r2SCAN+rVV10 gives Sn(OMe)4 adsorbed on hydroxylated α-Al2O3(0001), with 15.3 bridging OH per nm² (coverage 0.73 per nm², intact) a net charge of the adsorbed species by Bader partitioning of -0.08 e and a vacuum energy level shift on adsorption of 0.20 eV.
rev-vdW-DF2 predicts that AlH(CH3)(ads) on (Al,Ni)-terminated NiAl(110) with Cl preadsorbed at 7.5 nm⁻² (0.94 nm² surface supercell) has a net charge of the adsorbed species by Bader analysis of 0.95 e, an adsorbate-induced work function change of 0.20 eV and a highest harmonic wavenumber of the adsorbate of 3030 cm^-1.
rev-vdW-DF2 predicts that CH3CC on the (111) surface of rhodium has a net charge of the adsorbed species by Bader analysis of -0.45 e, a work function change upon adsorption at one adsorbate per 1.01 nm² of -0.48 eV and a highest harmonic wavenumber of the adsorbate of 3016 cm^-1.
rev-vdW-DF2 gives CCC adsorbate on the silicon-terminated (112) face of tetragonal-phase MoSi2 (remark: the surface itself rearranges) a net charge of the adsorbed species by Bader analysis of -2.44 e, a work function change upon adsorption at one adsorbate per 1.24 nm² of -0.01 eV and a highest harmonic wavenumber of the adsorbate of 1889 cm^-1.
r2SCAN+rVV10 gives HNMe2 adsorbed on bare β-Ga2O3(010) (molecularly adsorbed at 0.73 per nm²) (remark: the surface is metastable, as it has a lower form) a net charge of the adsorbed species by Bader partitioning of 0.17 e and a vacuum energy level shift on adsorption of -0.86 eV.
rev-vdW-DF2 gives Pt(CH3)2 adspecies on the Si-terminated (011) surface of PtSi (cell axes b < a < c) (remark: a pose with a barely broken bond is lower; some starts fell apart, so it may be short-lived) a net charge of the adsorbed species by Bader analysis of -0.57 e, a work function change upon adsorption at one adsorbate per 1.58 nm² of -0.17 eV and a highest harmonic wavenumber of the adsorbate of 3047 cm^-1.
r2SCAN+rVV10 predicts that adsorbed SiH2I2 on clean TiN(100) (molecularly adsorbed at 0.86 per nm²) (remark: partly dissociated, with a bond stretched by over 18%) has a net charge of the adsorbed species by Bader partitioning of -1.16 e and a work function shift upon adsorption of 1.75 eV.
r2SCAN+rVV10 predicts that AlMe3 adsorbed on Ge(100)-(2×1), with one H on each dimer atom (coverage 0.78 per nm², intact) has a net charge of the adsorbed species by Bader partitioning of -0.01 e and a vacuum energy level shift on adsorption of 0.25 eV.